Simulation summary

tetragonal intermetallic AgPtAu6 in #139 (ε_biax = +2.25% in the (110) plane) was studied in DFT (r2SCAN) (remark: doubtful), where its density of states within about 0.2 eV of the Fermi energy equals 0.288 states/eV per atom and its strain energy per atom equals 5.849 meV per atom. Au4In in Imma was studied in r²SCAN-L, where its density of states within about 0.2 eV of the Fermi energy equals 0.310 states/eV per atom. trigonal intermetallic NbNi2Cu3Al2 in #156 was studied in DFT-LDA, where its density of states within about 0.2 eV of the Fermi energy equals 0.512 states/eV per atom. tetragonal intermetallic Al3MoRu2 in #123 (in the unit cell of Ti3MoRu2) was studied in DFT (PBEsol), where its density of states within about 0.2 eV of the Fermi energy equals 0.780 states/eV per atom, its G_Hill equals 80.81 GPa, its Young's modulus (Voigt–Reuss–Hill average) equals 207.8 GPa, its elastic constant C11 equals 231.6 GPa, its elastic constant C12 equals 124.2 GPa and its elastic constant C13 equals 126.3 GPa.